{"compound": "CaSc4Se5", "space_group": "C2/m", "method": "PBEsol", "density of states within about 0.4 eV of the Fermi level [states/eV per atom]": 0.486}
{"compound": "Mg4As3", "space_group": "I-43d", "system": "neutral v_As, periodic cell with 56 atoms", "method": "optB88-vdW", "density of states within about 0.4 eV of the Fermi level [states/eV per atom]": 0.399}
{"compound": "MgHfPtPd", "space_group": "F-43m", "system": "neutral Hf_Pt, periodic cell with 32 atoms", "method": "HSE06", "density of states within about 0.4 eV of the Fermi level [states/eV per atom]": 0.504}
{"compound": "cesium calcium bromide", "space_group": "Cmcm", "system": "(100) face, thickness t = 8.6 Å", "method": "vdW-DF3-opt1", "ionization potential [eV]": 5.99}
{"compound": "TaTi2NbAl4", "space_group": "I4/mmm", "method": "HSE06", "calculated band gap [eV]": 0.00}
{"compound": "germanium disulfide", "space_group": "P4_2/nmc", "system": "Pb_Ge, sublattice concentration 1/18", "method": "r²SCAN+D3(BJ)", "lattice constant a [Å]": 3.497, "lattice constant c [Å]": 11.03, "mean distance from the doped site to its 4 nearest neighbours [Å]": 2.490, "change in volume per atom [%]": 1.393}
{"compound": "lutetium fluoride", "space_group": "Pm-3m", "system": "neutral F_i, in the lutetium-rich limit, using a cell of 32 atoms", "method": "r²SCAN+D3(BJ)", "remark": "doubtful: it includes the strain energy of another functional's geometry", "formation energy [eV]": 6.07}
{"compound": "Sr2MnCu3As4", "space_group": "P-4m2", "method": "AM05", "remark": "not the ground state", "density of states within about 0.4 eV of the Fermi level [states/eV per atom]": 0.344, "spin polarisation near the Fermi level [%]": -12.37, "largest spin moment on one atom [μB]": 3.809}
{"compound": "TaRuCu2", "space_group": "I4/mmm", "system": "(100) surface, 5.4 Å film", "method": "N12", "work function [eV]": 4.22}
{"compound": "Sc2Pd3PtZn3", "space_group": "Cm", "method": "PET-OMat-S (machine-learned potential)", "volume [Å³/atom]": 16.0}
{"compound": "Y4RuCu3", "space_group": "P4/mmm", "method": "PBEsol", "remark": "without LO-TO splitting", "highest zone-center phonon [cm-1]": 199}
{"compound": "In4GaTe5", "space_group": "Immm", "system": "(100) face, thickness t = 8.6 Å", "method": "r2SCAN", "density of states within about 0.2 eV of the Fermi level [states/eV per atom]": 0.351}
{"compound": "CrAl4", "system": "slab cut parallel to the (101) plane, ~12 Å thick ({215} of the parent tetragonal lattice), outermost Al replaced by In", "method": "r2SCAN", "density of states within about 0.2 eV of the Fermi level [states/eV per atom]": 0.473, "spin polarisation near the Fermi level [%]": -21.74, "largest spin moment on one atom [μB]": 3.489}
{"compound": "FeAuZn", "space_group": "P4/nmm", "system": "(110) face, thickness t = 8.3 Å", "method": "r2SCAN", "density of states within about 0.2 eV of the Fermi level [states/eV per atom]": 0.559, "spin polarisation near the Fermi level [%]": -42.34, "largest spin moment on one atom [μB]": 2.971}
{"compound": "hcp aluminum", "space_group": "P6_3/mmc", "system": "Nb_Al, x_Nb = 5.56%", "method": "WC", "remark": "doubtful: the k-mesh, or the interpolation on it, may be too coarse", "density of states within about 0.4 eV of the Fermi level [states/eV per atom]": 0.430}
{"compound": "ZrSnO4", "space_group": "C2/c", "system": "(010) surface, 10.6 Å film", "method": "HSE06", "electron affinity [eV]": 3.92}